PBEsol run on Sr3PbSe4 [P4/mmm], +1% biaxial strain in the (001) plane (remark: doubtful) finished: ⟨ε∞⟩ = 7.956, polarization-averaged long-wavelength refractive index = 2.821
HSE06 run on Mg₃CdO₄ [P6̄m2, No. 187], in the unit cell of Mg₃ZnO₄ finished: calculated energy gap = 3.31 eV
MACE-MPA-0 (machine-learned potential) run on MnGaGe [P4/nmm], -1.6% uniaxial strain along [100] finished: lowest ω_opt(Γ) (< 0 if imaginary) = 94.79 cm-1
HSE06 run on Ba3SrBi2O [Immm] finished: average Sr nearest-neighbor distance = 2.587 Å
HSE06+D3 run on CdSe [P3₂21, No. 154] (remark: doubtful) finished: ω_max(Γ) of the simulation cell = 202.7 cm-1
PET-OMat-S (machine-learned potential) run on ZrNbMo4 [P-3m1], on the lattice of WNbMo4 finished: lowest ω_opt(Γ) (< 0 if imaginary) = 172.7 cm-1
r2SCAN0 run on InGaAlVAs₄ [Pm, No. 6], +2.4% axial strain in the [100] direction finished: max. atomic spin moment ms = 2.019 μB, E_strained − E_unstrained = 3.989 meV atom⁻¹, uniaxial normal stress (compression negative) = 2.215 GPa
r²SCAN run on NiFe₅ [P2/m, No. 10] finished: magnetic moment = 2.43 Bohr magnetons per atom